| Formula | Space group | Case | Theory | Remark | Voronoi atomic spin population ρ [electrons] |
|---|---|---|---|---|---|
| 4H-carborundum | - | S-on-C substitution neighboring a C self-interstitial, 4H polytype, charge +1, spin 1/2, on the hexagonal site of C, about C1 symmetry, nucleus: Si with 4 C at 1.73 to 1.89 Å, 1.73 Å from the atom with the most spin | PBEsol on HSE06 geometries | - | 0.021 |
| hafnium(IV) oxide | Pca2<sub>1</sub> | N-on-O substitution neighboring a N-on-O substitution, charge -1, spin 1/2, on the O site with 3 Hf at a mean 2.10 Å and the O site with 4 Hf at a mean 2.18 Å, about C1 symmetry, nucleus: Hf with 2 N at 2.10 to 2.15 Å and 5 O at 2.12 to 2.21 Å, 2.1 Å from the atom with the most spin | PBEsol on HSE06 geometries | this charge is never the stable one; the electron may be partly the host's own | -0.009 |